Nb4Rh in I4/m, tetragonal was studied in vdW-DF-cx, where its minimum optical phonon frequency ω_min at the Γ point (imaginary modes negative) equals 137.7 cm-1.

Within r²SCAN, Y2AlSi2 in Immm, orthorhombic is found to have a minimum optical phonon frequency ω_min at the Γ point (imaginary modes negative) of 143.6 cm-1.